Al(CH3)2Cl* → Al(CH3)Cl* + CH3* on hfac-precovered (2.2 nm⁻²) Al-terminated θ-CuAl2(001), 1.83 nm² cell, hfac: hexafluoroacetylacetonate | harmonic transition-state theory on RPBE//rev-vdW-DF2 (remark: the layer rearranges into a lower form than its reference; the layer has a lower arrangement that the search missed; counts from the reactant's rearranged layer; the top may be too high, as its layer is in a higher form than the reactant's; the search may have missed a lower arrangement of the layer; may be too fast, as any rise to the separated fragments isn't counted; the reactant is unbound in this method, so this means little) | log10 k_fwd (s⁻¹) at 200 °C 3.0 | log10 k_fwd (s⁻¹) at 300 °C 4.6 | log10 k_fwd (s⁻¹) at 400 °C 5.7
CH3CH(CH3)OH* → CH3CH(CH2)OH* + H* on Mo(110) already carrying 4.5 × 10¹⁴ N(CH3)2/cm², slab cell with a surface area of 1.12 nm² | harmonic transition-state theory on RPBE//rev-vdW-DF2 (remark: the layer rearranges into a higher form than its reference, and a lower one may exist; may be too fast, as any rise to the separated fragments isn't counted; the reactant is unbound in this method, so this means little) | log10 k_fwd (s⁻¹) at 200 °C -12.9 | log10 k_fwd (s⁻¹) at 300 °C -8.9 | log10 k_fwd (s⁻¹) at 400 °C -6.0
the reaction AlHF2* → AlHF* + F* on Al-terminated Ni2Al3(10-11) | harmonic transition-state theory on r2SCAN+rVV10//rev-vdW-DF2 (remark: the same calculation in rev-vdW-DF2 missed its lab check on barriers) | log10 k_fwd (s⁻¹) at 200 °C 6.6 | log10 k_fwd (s⁻¹) at 300 °C 7.8 | log10 k_fwd (s⁻¹) at 400 °C 8.6 | log₁₀(k_−1/s⁻¹), reverse step, per site with θ = 1 for each reacting adsorbate, T = 300 °C 9.2 | reactive sticking coefficient at 300 °C (log10) 0.0
elementary step Rh(cyclo[CCHCHCHCH])(ads) → Rh(ads) + cyclo[CCHCHCHCH](ads) on the Rh(100) surface | harmonic transition-state theory on RPBE//rev-vdW-DF2 (remark: an adsorbate's ring lies on the surface, and has nearly left its metal; the saddle has no imaginary mode on a rigid slab) | log10 k_fwd (s⁻¹) at 200 °C 7.4 | log10 k_fwd (s⁻¹) at 300 °C 8.3 | log10 k_fwd (s⁻¹) at 400 °C 8.9
the reaction HfI* → Hf* + I* on Hf/N-terminated HfN(100) | harmonic transition-state theory on rev-vdW-DF2 (remark: this method missed its lab check on barriers) | log10 k_fwd (s⁻¹) at 200 °C 7.2 | log10 k_fwd (s⁻¹) at 300 °C 8.1 | log10 k_fwd (s⁻¹) at 400 °C 8.8 | log₁₀(k_−1/s⁻¹), reverse step, per site with θ = 1 for each reacting adsorbate, T = 300 °C 12.5
the reaction SiClF2* → SiF2* + Cl* on Si/Ti-terminated Ti5Si3(0001) | harmonic transition-state theory on optB88-vdW//rev-vdW-DF2 (remark: the same calculation in rev-vdW-DF2 missed its lab check on barriers; the program warned about an electronic state) | log10 k_fwd (s⁻¹) at 200 °C 3.6 | log10 k_fwd (s⁻¹) at 300 °C 5.2 | log10 k_fwd (s⁻¹) at 400 °C 6.3 | log₁₀(k_−1/s⁻¹), reverse step, per site with θ = 1 for each reacting adsorbate, T = 300 °C -5.5
the reaction Pt(CH3)2(CO)2* + H* → Pt(CH3)(CO)2* + CH4* on Pt(111) | harmonic transition-state theory on RPBE//rev-vdW-DF2 | log₁₀(k1/s⁻¹), forward step, per site with θ = 1 for each adsorbed reactant, T = 200 °C 4.4 | log₁₀(k1/s⁻¹), forward step, per site with θ = 1 for each adsorbed reactant, T = 300 °C 6.0 | log₁₀(k1/s⁻¹), forward step, per site with θ = 1 for each adsorbed reactant, T = 400 °C 7.2
SiH3N(CH3)2* → N(CH3)2* + SiH3* on NiSi2(111) with Si termination and a CH2CHCH2 precoverage of 5.2 per nm², slab cell with a surface area of 1.15 nm² | harmonic transition-state theory on RPBE//rev-vdW-DF2 (remark: the surface itself rearranges; the layer has a lower arrangement that the search missed; the barrier may be too high, as the path starts above the reactants' lowest state; the search may have missed a lower arrangement of the layer; the path may rise further; only an estimate, as no saddle converged; may be too fast, as any rise to the separated fragments isn't counted; the reactant is unbound in this method, so this means little) | log10 k_fwd (s⁻¹) at 200 °C -27.8 | log10 k_fwd (s⁻¹) at 300 °C -21.2 | log10 k_fwd (s⁻¹) at 400 °C -16.5